{"compound": "ordered ZnSe0.75Te0.25", "space_group": "P3m1", "method": "Stillinger-Weber (force field)", "remark": "without LO-TO splitting", "maximum zone-center phonon frequency (no LO-TO splitting) [cm-1]": 327}
{"compound": "ordered Sn0.5Ge0.5Se2", "space_group": "C2", "system": "-2% [100] uniaxial strain", "method": "HSE06", "calculated electronic band gap [eV]": 2.44}
{"compound": "SiC2N4", "space_group": "Pn-3m", "method": "MS0", "enthalpy of formation [eV/atom]": -0.15}
{"compound": "TiTlAuAg2S4", "space_group": "P-42m", "method": "TPSS", "enthalpy of formation [eV/atom]": -0.46}
{"compound": "Au2CaSi", "space_group": "R-3m", "method": "PBEsol", "lowest zone-center optical phonon frequency (negative if imaginary) [cm-1]": 85.67}
{"compound": "Fe5Zr", "space_group": "F-43m", "method": "r2SCAN+rVV10", "density of states within about 0.4 eV of the Fermi energy [states/eV per atom]": 0.396, "spin polarization ratio near the Fermi energy [%]": -24.64, "largest local spin magnetic moment μ_spin [Bohr magnetons]": 3.057}
{"compound": "Zn3Rh6NbHf2", "space_group": "Immm", "method": "LDA", "remark": "doubtful: it includes the strain energy of another functional's geometry", "enthalpy of formation [eV/atom]": -0.72}
{"compound": "Al2BAs3", "space_group": "P3m1", "system": "(0001) biaxial strain, ε = +3%", "method": "GLLB-SC", "calculated electronic band gap [eV]": 0.46}